Calculated properties

compound & case & method & remark & reaction energy with each species adsorbed separately [eV] \\
\hline
HCOOH* → CHOH* + O* on Ir(111) at a MeCp precoverage of 1.9 nm⁻² & in-plane cell area 1.61 nm² & rev-vdW-DF2 & not checked against measurements & 0.15 \\